* InGaZnO4 in the amorphous state, In atom (neighbours O at 2.05, 2.11, 2.12, 2.27 and 2.33 Å; nearest metal Zn at 3.10 Å; 2.47 Å from the defect) at interstitial H (charge 0; as H on metal; nearest metals Zn at 1.8 Å, Zn at 2.4 Å, Ga at 2.4 Å, In at 2.5 Å and In at 2.9 Å): LAK on r2SCAN geometries (remark: a learned potential made the glass; the isotropic part lacks core polarization; this form is never the stable one in HSE06) isotropic hyperfine interaction with the indium-115 nucleus -90.0 MHz, ¹¹⁵In A-tensor principal value (smallest by absolute value) -83.0 MHz, intermediate-magnitude principal value of the ¹¹⁵In hyperfine tensor -92.0 MHz, largest-magnitude eigenvalue of the In-115 hyperfine matrix -95.0 MHz
* Ni4YB (space group #191), averaged over orientations, single crystal with fully diffuse surfaces: PBEsol + a Boltzmann size-effect model (remark: not checked against measurements; its bulk resistivity comes from a calculation that missed its lab check) thin-film resistivity at 295 K and 5 nm thickness 42.0 micro-ohm cm, thin-film resistivity at 295 K and 10 nm thickness 32.2 micro-ohm cm, thin-film resistivity at 295 K and 20 nm thickness 27.0 micro-ohm cm, thin-film resistivity at 295 K and 50 nm thickness 23.9 micro-ohm cm
* cyclo-CH2CH2CH2CHCH adsorbed on the Al/Co-terminated CoAl(110) surface: RPBE//rev-vdW-DF2 (remark: the same calculation in rev-vdW-DF2 missed its lab check) adsorption energy, with more negative values meaning stronger binding -0.20 eV, reaction energy of formation from gaseous CH4 and gaseous H2 5.17 eV
* amorphous In-Ga-Zn oxide (In:Ga:Zn = 4:2:3), O atom (bonded to 3 In and 1 Zn; 3.43 Å from the defect) at an O vacancy holding one H (charge +1; as H on metal; the missing O was bonded to 2 In and 1 Zn; nearest metals In at 2.0 Å, Zn at 2.1 Å, In at 2.1 Å, Ga at 3.5 Å and In at 3.5 Å): HSE06 on r2SCAN geometries (remark: such values missed their lab check; a learned potential made the glass) ¹⁷O C_Q 2.41 MHz
* anatase TiO2 with 1 Y for Ti and 1 Cl for O in 8 formula units, lowest arrangement found, stress-free, space group Cm: r2SCAN+rVV10 (remark: not checked against measurements) shortest unit-cell edge 3.849 Å, second-largest lattice parameter 3.851 Å, maximum lattice parameter 9.984 Å, V/Z 36.93 Å3, largest atomic shift from an ideal position 1.09 Å
* amorphous HfO2 surface at a coverage of 6.7 OH per nm², surface Hf atom (bonded to 6 O, and to N of the adsorbate; 3.0 Å below the adsorbate-free surface's top heavy atom) beside intact adsorbed aniline, coverage 0.84 per nm²: PBEsol ΔSCF on r2SCAN+rVV10 geometries (remark: its lab check passed, but had no case like this; one small patch, and a learned potential made the glass; its calibration, in a metal, may not carry over; less sure for a transition metal in a compound) hafnium 4f7/2 ionisation energy referred to the adsorbate-free surface's vacuum level after calibration against a single measured line 20.47 eV
* clean Si(001)-(2×1) surface, band of the rock of SiH3 bonded to C (mixed with the motion of the slab's own bonds; skeletal bend at C bonded to four Si; the lower in wavenumber of 2 such; one mode per cell) at the reacting site after the step SiH4(g) → SiH3* + H* (at the two atoms of one dimer (bare Si and bare C)), 2.4 nm² cell: r2SCAN+rVV10 (remark: the structure has an imaginary mode, so may not be a minimum; the product may have lower forms) harm. freq. 537 cm-1, harmonic frequency with H replaced by D 444 cm-1
* fully strained (unrelaxed in-plane) epitaxial Co layer on Re(0001), 1 monolayer: r2SCAN+rVV10 work function 4.43 eV, nearest-neighbor distance from the first layer to substrate Re 2.53 Å, Bader charge per atom in the first layer -0.01 e, magnitude of the Hirshfeld spin moment per top-layer atom 1.82 μB, surface-layer d-band centre with respect to the Fermi level -1.55 eV
* β-Si3N4(0001) slab carrying 6.0 OH and 6.0 NH surface groups per nm², reaction O-H* + Mo(cht)(CO)3 → O-Mo(CO)3(cht·H)* (Mo(cht)(CO)3 = tricarbonyl(cycloheptatriene)molybdenum), 1.50 nm² cell, gas at 10 Pa: transition-state theory on r2SCAN+rVV10 (remark: this method missed its lab check on sticking probabilities; the slab has a lower form; with estimated vibrations) Arrhenius parameter Ea for the rate constant from the adsorbed state at 250 °C 1.17 eV, log10 of the prefactor of the reaction from the adsorbed state in s⁻¹ at 250 °C 11.6, log10 of the rate constant from the adsorbed state in s⁻¹ at 250 °C 0.4, log10(k_−1/s⁻¹) for the reverse step at 250 °C 3.5, log10 of forward reaction events per site per second at 250 °C, disregarding the reverse reaction -6.7
* clean (111) surface of iridium, W atom (in C4O4W; bonded to 4 C, and to 3 Ir of the surface) of reacted W(CO)6 (split into C4O4W (on Ir) and 2 × CO (on Ir)), coverage 0.98 per nm²: r2SCAN on r2SCAN+rVV10 geometries (remark: other products may be lower) ground-state q_Bader(W) 1.46 e, Bader charge on W in the core-hole state, including the charge of the hole 1.05 e, Bader electrons gained by the adsorbate upon core-hole creation (overestimates the charge transfer) 1.09
* outward diffusion of C at the Rh(111) surface, 1.8 C atoms/nm², from its most stable site up to 2.15 Å deep to that on the surface: BEEF-vdW + harmonic transition-state theory on rescaled rev-vdW-DF2 geometries and vibrations base-10 logarithm of the rate constant in s⁻¹ at 200 °C 5.0, base-10 logarithm of the rate constant in s⁻¹ at 300 °C 6.4, base-10 logarithm of the rate constant in s⁻¹ at 400 °C 7.4
* organosilicate glass (SiCOH) with two methyl groups to three Si (modelled as Si27C18O45H54), reaction Si-O + H2S → Si-SH + H-O of one molecule with one Si-O bond, at one 1.62 Å bond picked as typical, with the attacked Si bonded to 3 O and 1 C, and the leaving O to 2 Si at an angle of 150° to the bond, in the product: r2SCAN+rVV10 (remark: the glass is a bond-switching model) attacked-Si Bader charge 3.01 e, Bader charge on the leaving O atom -1.46 e, QTAIM charge of the molecule's S atom -0.70 e, partial charge (Bader) on the transferred H 0.64 e
* ligand-exchange pathway from WCl5 + Si2H6 to WHCl4 + SiH3SiH2Cl in the gas phase: CCSD(T)//ωB97X-D3(BJ) (remark: not checked against measurements; strong spin-orbit coupling is left out) 298 K reaction enthalpy 0.0 kJ mol⁻¹
* Cu at the Σ13 (31-40) symmetric tilt grain boundary about [0001] in hcp Ru, one solute atom per 0.83 nm²: r²SCAN (remark: only its sign was checked against measurements; the host has moments that may be an artifact) Rice-Wang change in cleavage work per impurity atom (negative when embrittling), impurity at its minimum-energy site on either cleaved surface -0.81 eV, ΔW_sep per unit area with the solute on its preferred fracture surface, at the most stable site -0.16 J/m^2
* single Mo atom on freestanding monolayer 1H-MoS2 with a top-and-bottom S pair both substituted by O: RPBE on r2SCAN+rVV10 geometries (remark: the same calculation in r2SCAN+rVV10 missed its lab check) binding strength at the deepest site, measured from the isolated atom (positive if bound) 2.38 eV, transition-state energy for penetration relative to the free atom 1.32 eV, relative energy of the deepest site (zero: adatom on pristine sheet) -1.56 eV, energy relative to an adatom on the pristine sheet at the transition state for passing through 2.14 eV
* reaction of adsorbed N,N'-diisopropylacetamidinate with adsorbed NH3 to give adsorbed N,N'-diisopropylacetamidine and adsorbed NH2 on Cu(111), HiPr-amd: N,N'-diisopropylacetamidine, iPr-amd: N,N'-diisopropylacetamidinate: rev-vdW-DF2 (remark: not checked against measurements) reaction energy relative to isolated adsorbed species, without coadsorbate interactions 0.36 eV
* gaseous BCl(OMe), name: chloro(methoxo)boron: ωB97M-V//ωB97X-D3(BJ) B 2s character of the added electron's orbital in the geometry-optimised anion 42 %, B 2p character of the added electron's orbital in the geometry-optimised anion 29 %, Cl 3p character of the added electron's orbital in the geometry-optimised anion 11 %, O 2p character of the added electron's orbital in the geometry-optimised anion 5 %, fraction of the relaxed anion's excess-electron orbital outside the occupied free-atom shells 10 %, r_rms of the extra electron's orbital in the relaxed anion 1.8 Å
* (101) face of alpha-cristobalite SiO2 with 2.4 O-bound trimethylsilyl groups and 2.4 OH groups per square nanometre, O atom (in C5H2F6O2; bonded to H and C; donating an H bond to O) of reacted hexafluoroacetylacetone (enol) (turned into C6H5F6O2 (with CH3 from the slab, on Si)), coverage 0.61 per nm²: r2SCAN on r2SCAN+rVV10 geometries (remark: one of several forms of this termination; other products may be lower) ground-state q_Bader(O) -1.22 e, Bader charge on O in the core-hole state, including the charge of the hole -0.74 e, Bader electrons gained by the adsorbate upon core-hole creation (overestimates the charge transfer) 0.18
* non-crystalline In–Ga–Zn oxide with [In]:[Ga]:[Zn] = 4:1:1, 12 Zn atoms, defect-free, quenched sample 2: LAK on r2SCAN geometries (remark: such values missed their lab check; a learned potential made the glass) ⁶⁷Zn C_Q magnitude averaged over all sites 31.0 MHz, average absolute nuclear quadrupole coupling constant (C_Q) of ⁶⁷Zn for the 6 sites with 4-fold oxygen coordination 28.5 MHz, average absolute nuclear quadrupole coupling constant (C_Q) of ⁶⁷Zn for the 3 sites with 5-fold oxygen coordination 25.9 MHz
* bare molybdenum(110), reaction HfCl4 → HfCl3* + Cl* at a full inhibitor layer of (dimethylamino)trimethylsilane (bound by SiMe3(NMe2) → SiC5H14N* + ½ H2; 2.0 per nm²), 1.54 nm² cell, gas at 10 Pa: transition-state theory on r2SCAN+rVV10 (remark: not checked against measurements; from a constrained structure, not a true saddle; other bonds change too; the inhibitors move aside, over an unknown barrier; the rate leaves out the wait in a deeper state, so may be far too fast; the top may be a constrained point on the way into the layer; with estimated vibrations) base-10 logarithm of the per-site net rate in s⁻¹ at 150 °C, assuming no competing reactions 0.8, base-10 logarithm of the per-site net rate in s⁻¹ at 250 °C, assuming no competing reactions 0.6, base-10 logarithm of the per-site net rate in s⁻¹ at 350 °C, assuming no competing reactions 0.4
* aqueous conversion of [Sb(C3H2O4)(OH)(H2O)] (seesaw, singlet, ligand bound by 2 carboxyl O) to [Sb(C3H3O4)(OH)2] (trigonal pyramidal, singlet, ligand bound by 1 carboxyl O, protonated at carboxyl O), balanced by liquid water; ligand, in any protonation state: malonate: r2SCAN-D4/SMD//B3LYP-D4 with no outer waters (remark: not checked against measurements) Gibbs energy change under standard-state conditions at 25 °C 5.3 kJ mol⁻¹
* tungstenite (tungsten(IV) sulfide) (space group #194), carbon replacing sulfur, in the growth that favours it most, with chemical potentials relative to the elements of 0 eV for C and -1.17 eV for S: r2SCAN+rVV10 with HSE06 band edges (remark: the defect may not keep this charge in a larger cell; not checked against measurements) E_form at the VBM (q = -2) 5.27 eV
* the reaction Ni(iPr-dad)2* → Ni(CH3CH(CH3)NCHCHNC(CH3)CH3)(iPr-dad)* + H* on Ni/Si-terminated NiSi(111) precovered with 13.0 Si per nm², 1.54 nm² cell, iPr-dad: 1,4-diisopropyl-1,4-diazabutadiene: rev-vdW-DF2 (remark: this method missed its lab check on clean surfaces' barriers; the surface itself rearranges; the search may have missed a lower arrangement of the layer) transition-state energy relative to the separately adsorbed products 2.39 eV
* In2O3 in the amorphous state, O atom (bonded to 4 In; to 3 In without the defect; 3.46 Å from the defect) at an O vacancy (charge +2; the missing O was bonded to 4 In; nearest metals In at 2.1 Å, In at 2.2 Å, In at 2.3 Å, In at 2.7 Å and In at 3.5 Å): HSE06 on r2SCAN geometries (remark: such values missed their lab check; a learned potential made the glass; the structure isn't a minimum in HSE06; includes a lasting rearrangement of the glass; the sign means little, as η is near 1) ¹⁷O C_Q 2.33 MHz
* zinc monoxide, sulfur replacing oxygen neighboring tin replacing zinc, charge +2: r²SCAN (remark: such values missed their lab check, which had only other elements) average change in zinc 2p binding energy from its perfect-crystal value for 3 atoms 2.9 Å from the defect center (initial-state approximation) 1.21 eV, average change in zinc 2p binding energy from its perfect-crystal value for 3 atoms 4.0 Å from the defect center (initial-state approximation) 1.09 eV, initial-state Zn 2p core-level shift ΔEB with respect to the perfect crystal for the atom at 4.5 Å from the defect centre 0.57 eV, initial-state Zn 2p core-level shift ΔEB with respect to the perfect crystal for the atom at 6.2 Å from the defect centre 1.49 eV
* the gas-phase reaction SeH(NHtBu) → SeH(NH2) + Me2C=CH2: CCSD(T)//PBE0-D3(BJ) (remark: not checked against measurements) ΔH^‡(298 K), single step 259.8 kJ mol⁻¹
* free-standing Hf0.5Zr0.5O2 slab (parent phase: polar orthorhombic Pca21, orientation: (001), cation layers: 6), polar axis c, Hf and Zr in alternate planes, with 1 × (F⁻ added on the positive face and H⁺ added on the negative face) per 26 Å² cell: PBEsol on r2SCAN+rVV10 geometries (remark: not checked against measurements; sensitive to the arrangement of H) difference in vacuum energy level, positively poled face minus negatively poled face 0.02 eV
* gas-phase reaction GaCl2 → GaCl + Cl: r2SCAN-D4//PBE0-D3(BJ) (remark: not checked against measurements) BDE at 298 K 218.3 kJ mol⁻¹
* wz-Al0.75Sc0.25N with Hf and compensating vacancies on 18.8% and 6.25% of the cation lattice sites, respectively, stress-free, one quasi-random Al24Sc12Hf9N48 cell: r²SCAN longitudinal wave velocity along the c axis at constant electric displacement 6.65 km/s
* wolfram (space group #229), in shear on (110) along [001], other stresses relaxed: r²SCAN ε⊥ (normal to the slip plane) at shear strain γ = 21% 4.8 %, ε⊥ (normal to the slip plane) at shear strain γ = 24.5% 6.2 %, ε⊥ (normal to the slip plane) at shear strain γ = 28% 7.7 %, ε⊥ (normal to the slip plane) at shear strain γ = 31.5% 9.1 %, ε⊥ (normal to the slip plane) at shear strain γ = 35% 10.4 %, ε⊥ (normal to the slip plane) at shear strain γ = 38.5% 11.7 %
* reaction CoH(PF3)4(g) + 3 SiH2Cl2(g) → CoSi(s) + 2 SiHCl3(g) + 4 PF3(g) + 5/2 H2(g): rev-vdW-DF2 (remark: this method missed its lab check, putting depositions too far uphill) reaction energy (electronic) 0.63 eV, Gibbs free energy change at 200 °C for gaseous reactants and products each at 1 bar -2.68 eV, Gibbs free energy change at 300 °C for gaseous reactants and products each at 1 bar -3.29 eV, Gibbs free energy change at 400 °C for gaseous reactants and products each at 1 bar -3.90 eV
* Pca2₁ Hf0.5Zr0.5O2 with 6.25% Mg on cation sites, compensated by vacancies on 3.12% of O sites, (111) film at +2% biaxial strain, one quasi-random Hf15Zr15Mg2O62 cell: r²SCAN (remark: not checked against measurements) εr^S (static, mean) 27.1, ε⊥ (static, normal to the film plane, fixed strain) 26.7, mean optical dielectric constant 4.72, κ along the long axis a (static, fixed strain) 21.9, static relative permittivity εr along the b axis at constant strain 28.2, static dielectric tensor component ε33 at fixed strain, with 3 along the polar axis c 31.1